Computed values

When W₂Pt₃Pd (Pmm2) is calculated with DFT (LDA), the average DOS within approximately ±0.2 eV of the Fermi level is 0.576 states/eV per atom.

When Nb₂WSiGe₅ (C2) is calculated with DFT (r2SCAN), the average DOS within approximately ±0.4 eV of the Fermi level is 0.317 states/eV per atom, the Voigt–Reuss–Hill shear modulus is 127.6 GPa, the Hill-averaged Young's modulus is 306.3 GPa, the energy of mixing ΔE_mix (reference states: Nb₂WSi₆ and Nb₂WGe₆, both in space group C222) is 11.54 meV per atom, the Poisson's ratio ν_H in the Hill approximation is 0.200 and the longitudinal sound velocity v_l (polycrystalline) is 6.129 km s⁻¹.

When the La₂ScZn (110) surface (P4mm) (10.0 Å film) is calculated with hybrid DFT (HSE06), the average DOS within approximately ±0.2 eV of the Fermi level is 0.895 states/eV per atom.

We ran hybrid DFT (HSE06) on the neutral Se_Pb defect (site 1 of 2) in Pb₄SnSe₅ (C2/m) (30-atom cell) (remark: doubtful: the k-points may have missed a band edge, or a crossing of bands) and found that its theoretical HOMO-LUMO gap is 0.038 eV.

We ran DFT-PBEsol on Hf2Co2In (P4/mbm) (remark: without LO-TO splitting) and found that its top zone-centre optical mode is 231 cm^-1.

We ran WC on the Ba₂Pt (112̄0) surface (R3̄m) (9.0 Å film) and found that its work function φ is 2.3 eV.

We ran r2SCAN-L on Zn substituting for Cu in SrCu4As2 (P42/mnm) (1 in 16) and found that its average DOS within approximately ±0.4 eV of the Fermi level is 0.249 states/eV per atom.

We ran HSE12 on a thin (010)-oriented layer of PtPd₄Bi (about 8 Å thick (on the ordered crystal's own axes), with Ni for the outermost Pd) (remark: doubtful) and found that its work function φ is 4.1 eV.

When a thin (100)-oriented layer of MgPtIn (about 14 Å thick, with Al for the outermost In) is calculated with hybrid DFT (HSE06), the theoretical band gap is 0.0 eV.

When a neutral Au vacancy in NaAuO2 (Cmcm) (48-atom cell, from the pure elements) is calculated with DFT (r2SCAN), the formation energy E_f is 3.6 eV.

We ran r2SCAN+D3(BJ) on a neutral H interstitial in Ga5AlP3As3 (P3m1) (36-atom cell, from the pure elements) (remark: doubtful: it includes the strain energy of another functional's geometry) and found that its formation energy E_f is 2.2 eV.

When AgAuCu₂F₁₂ (C2) is calculated with DFT (LDA), the magnetic moment per atom is 0.0 μB/atom.

When Mg₃Y₃Cu₂Ga (P6̄2m) is calculated with DFT-PBEsol, the incompressibility is 64 GPa.

We ran DFT-PBEsol on CaMnOS (Cmc2₁) (remark: not the ground state) and found that its average volume per atom is 18 Å³ per atom.

When Al₂OSe₂ (Imm2) is calculated with DD-r2SCANH, the theoretical band gap is 5.1 eV.

When the (001) surface of HfCoSi (Pnma) (10.5 Å film) is calculated with DFT (r2SCAN), the average DOS within approximately ±0.2 eV of the Fermi level is 0.809 states/eV per atom.

When the ScInS₂ (112̄0) surface (P6₃/mmc) (7.3 Å film) is calculated with AM05 (remark: doubtful: it includes the strain energy of another functional's geometry), the specific surface energy is 0.6 J/m2.

We ran r2SCAN+SOC on a neutral Ir vacancy (5-fold site) in La2Ir3ZnGe4 (C222) (30-atom cell) and found that its average DOS within approximately ±0.4 eV of the Fermi level is 0.504 states/eV per atom.

We ran DD-RSH-CAM on a neutral Li interstitial in LaOH (F-43m) (24-atom cell) (remark: doubtful) and found that its net μ_spin per cell is 1 Bohr magnetons.

We ran DFT (r2SCAN) on Rb3K3Cd6AsP5 (P31m) and found that its m_e* is 0.07 m_e.

We ran rVV10 on the I_S defect (site 1 of 2) in Pt₂SSe₂Te (Cm) (1 in 6) and found that its substitution energy is 0.5 eV.

When the neutral Ir_Ga defect (10-fold site) in ScIr₂Ga₄ (R3̄m) (49-atom cell, from the pure elements) is calculated with DFT (LDA) (remark: doubtful: it includes the strain energy of another functional's geometry), the formation energy E_f is 1.0 eV.

When the (110) surface of VNiGa (I4mm) (3.8 Å film) is calculated with r2SCAN+rVV10, the average DOS within approximately ±0.2 eV of the Fermi level is 0.971 states/eV per atom.

We ran DFT-PBEsol on Mn4PdPtNi6 (C2/m) (remark: doubtful: it relaxed to a cell whose proportions differ from the given one's by over 8%) and found that its average volume per atom is 12 Å³ per atom.